SnGe₄Te₅ (010) (Cm), 4.2 Å thick film | GGA-PBEsol | average nearest-neighbor distance ⟨dNN⟩: 2.778 angstrom | extent of the slab's atomic coordinates along the surface normal: 2.357 angstrom | smallest interatomic separation: 2.755 angstrom
Y2O3 (R-3c), (0001) surface, 10.1 Å film | GGA-PBE | average nearest-neighbor distance ⟨dNN⟩: 2.175 angstrom | extent of the slab's atomic coordinates along the surface normal: 8.697 angstrom | smallest interatomic separation: 2.069 angstrom
In₂GaSb₂As (010) (Cm), 9.0 Å thick film | GGA-PBE | average nearest-neighbor distance ⟨dNN⟩: 2.619 angstrom | extent of the slab's atomic coordinates along the surface normal: 7.491 angstrom | smallest interatomic separation: 2.451 angstrom
Al₂GeSiO₇ (010) (Cm), 7.8 Å thick film | r²SCAN | average nearest-neighbor distance ⟨dNN⟩: 1.713 angstrom | extent of the slab's atomic coordinates along the surface normal: 6.841 angstrom | smallest interatomic separation: 1.590 angstrom
Ga₄AlP₅ (112̄0) (R3m), 7.6 Å thick film | DFT-LDA | average nearest-neighbor distance ⟨dNN⟩: 2.315 angstrom | extent of the slab's atomic coordinates along the surface normal: 6.213 angstrom | smallest interatomic separation: 2.301 angstrom
Lu2Se3 (Immm), (010) surface, 5.5 Å film | r²SCAN | average nearest-neighbor distance ⟨dNN⟩: 2.701 angstrom | extent of the slab's atomic coordinates along the surface normal: 3.119 angstrom | smallest interatomic separation: 2.667 angstrom
TiHfCN (R3m), (11-20) surface, 4.7 Å film | GGA-PBEsol | average nearest-neighbor distance ⟨dNN⟩: 2.091 angstrom | extent of the slab's atomic coordinates along the surface normal: 3.222 angstrom | smallest interatomic separation: 2.063 angstrom
PbCa2F6 (P-3m1), (10-10) surface, 10.3 Å film | GGA-PBEsol | average nearest-neighbor distance ⟨dNN⟩: 2.272 angstrom | extent of the slab's atomic coordinates along the surface normal: 9.437 angstrom | smallest interatomic separation: 2.095 angstrom
Hf₂TaS₅Se (Cm), nanosheet, thickness of 2 layers | PBE+D3(BJ) | average nearest-neighbor distance ⟨dNN⟩: 2.507 angstrom | thickness d from the bottommost to the topmost atom: 9.061 angstrom | average spacing between adjacent layers: 5.865 angstrom
Sr₂CuO₄, thin (001)-oriented layer, approximately 12 Å thick, indexed in the ordered unit cell, with Pb on the outermost Sr sites | GGA-PBEsol | average nearest-neighbor distance ⟨dNN⟩: 2.072 angstrom | thickness d from the bottommost to the topmost atom: 9.834 angstrom | distance from a substituent to the closest unsubstituted atom of the slab: 2.537 angstrom
HfTi3N2 (Amm2), (010) surface, 10.4 Å film | GGA-PBEsol | average nearest-neighbor distance ⟨dNN⟩: 2.064 angstrom | extent of the slab's atomic coordinates along the surface normal: 9.462 angstrom | smallest interatomic separation: 1.994 angstrom
MgZnO₂ (101̄0) (R3̄m), 4.3 Å thick film | GGA-PBEsol | average nearest-neighbor distance ⟨dNN⟩: 1.890 angstrom | extent of the slab's atomic coordinates along the surface normal: 4.430 angstrom | smallest interatomic separation: 1.755 angstrom
BaFe2Se3 (Pnma), (001) surface, 4.5 Å film | GGA-PBEsol (remark: not the ground state) | average nearest-neighbor distance ⟨dNN⟩: 2.473 angstrom | extent of the slab's atomic coordinates along the surface normal: 4.765 angstrom | smallest interatomic separation: 2.278 angstrom
CdPbO₂ (P4mm), nanosheet, thickness of 4 layers | rev-vdW-DF2 | average nearest-neighbor distance ⟨dNN⟩: 2.260 angstrom | thickness d from the bottommost to the topmost atom: 13.87 angstrom | average spacing between adjacent layers: 4.041 angstrom
MnCoP (010) (Pnma), 6.9 Å thick film | GGA-PBE | average nearest-neighbor distance ⟨dNN⟩: 2.252 angstrom | extent of the slab's atomic coordinates along the surface normal: 5.322 angstrom | smallest interatomic separation: 2.170 angstrom
GeSiO₄ (001) (P2/c), 9.3 Å thick film | GGA-PBE | average nearest-neighbor distance ⟨dNN⟩: 1.736 angstrom | extent of the slab's atomic coordinates along the surface normal: 9.001 angstrom | smallest interatomic separation: 1.642 angstrom
InGaBi₂ (001) (P4̄m2), 4.8 Å thick film | GGA-PBEsol | average nearest-neighbor distance ⟨dNN⟩: 2.999 angstrom | extent of the slab's atomic coordinates along the surface normal: 3.617 angstrom | smallest interatomic separation: 2.999 angstrom
HfZrNbN₃ (010) (Imm2), 4.5 Å thick film | GGA-PBE | average nearest-neighbor distance ⟨dNN⟩: 2.208 angstrom | extent of the slab's atomic coordinates along the surface normal: 2.662 angstrom | smallest interatomic separation: 2.127 angstrom
Si₃C₂Ge (112̄0) (P3m1), 9.8 Å thick film | GGA-PBEsol | average nearest-neighbor distance ⟨dNN⟩: 1.930 angstrom | extent of the slab's atomic coordinates along the surface normal: 9.894 angstrom | smallest interatomic separation: 1.364 angstrom
YSc₂InN₄ (100) (I4/mmm), 4.6 Å thick film | GGA-PBEsol | average nearest-neighbor distance ⟨dNN⟩: 2.180 angstrom | extent of the slab's atomic coordinates along the surface normal: 2.772 angstrom | smallest interatomic separation: 2.077 angstrom
LiGaS₂ (100) (Pmn2₁), 13.3 Å thick film | GGA-PBEsol | average nearest-neighbor distance ⟨dNN⟩: 2.257 angstrom | extent of the slab's atomic coordinates along the surface normal: 12.18 angstrom | smallest interatomic separation: 2.143 angstrom
Ba₂LaNbO₆ (010) (C2/m), 6.1 Å thick film | GGA-PBE | average nearest-neighbor distance ⟨dNN⟩: 2.146 angstrom | extent of the slab's atomic coordinates along the surface normal: 4.994 angstrom | smallest interatomic separation: 1.842 angstrom
CaMnSn (100) (P4/nmm), 6.7 Å thick film | GGA-PBEsol (remark: not the ground state) | average nearest-neighbor distance ⟨dNN⟩: 2.795 angstrom | extent of the slab's atomic coordinates along the surface normal: 4.559 angstrom | smallest interatomic separation: 2.626 angstrom
In₂Al₃P₄As (100) (Imm2), 8.0 Å thick film | GGA-PBEsol | average nearest-neighbor distance ⟨dNN⟩: 2.392 angstrom | extent of the slab's atomic coordinates along the surface normal: 6.973 angstrom | smallest interatomic separation: 2.325 angstrom
In4AlP4As (R3m), (11-20) surface, 8.3 Å film | GGA-PBEsol | average nearest-neighbor distance ⟨dNN⟩: 2.481 angstrom | extent of the slab's atomic coordinates along the surface normal: 7.140 angstrom | smallest interatomic separation: 2.326 angstrom
AgCuAl₃ (112̄0) (P3m1), 8.4 Å thick film | GGA-PBEsol | average nearest-neighbor distance ⟨dNN⟩: 2.524 angstrom | extent of the slab's atomic coordinates along the surface normal: 6.709 angstrom | smallest interatomic separation: 2.445 angstrom
Al₃Ni (111) (Pm3̄m), 11.1 Å thick film | GGA-PBE | average nearest-neighbor distance ⟨dNN⟩: 2.608 angstrom | extent of the slab's atomic coordinates along the surface normal: 8.963 angstrom | smallest interatomic separation: 2.527 angstrom
GaSb (I-4m2), (100) surface, 16.4 Å film | GGA-PBEsol | average nearest-neighbor distance ⟨dNN⟩: 2.793 angstrom | extent of the slab's atomic coordinates along the surface normal: 13.99 angstrom | smallest interatomic separation: 2.788 angstrom
Mo2S3Se (Cm), sheet, 2 layers | PBE+D3(BJ) | average nearest-neighbor distance ⟨dNN⟩: 2.420 angstrom | thickness d from the bottommost to the topmost atom: 9.462 angstrom | average spacing between adjacent layers: 6.169 angstrom
C40 NbSi₂ (0001), 6.6 Å thick film | GGA-PBEsol | average nearest-neighbor distance ⟨dNN⟩: 2.582 angstrom | extent of the slab's atomic coordinates along the surface normal: 4.460 angstrom | smallest interatomic separation: 2.554 angstrom
ZnPbNP (112̄0) (P3m1), 5.7 Å thick film | GGA-PBEsol | average nearest-neighbor distance ⟨dNN⟩: 2.102 angstrom | extent of the slab's atomic coordinates along the surface normal: 4.460 angstrom | smallest interatomic separation: 1.932 angstrom
ZrMoN₂ (112̄0) (P6̄m2), 5.5 Å thick film | GGA-PBE | average nearest-neighbor distance ⟨dNN⟩: 2.096 angstrom | extent of the slab's atomic coordinates along the surface normal: 4.324 angstrom | smallest interatomic separation: 2.022 angstrom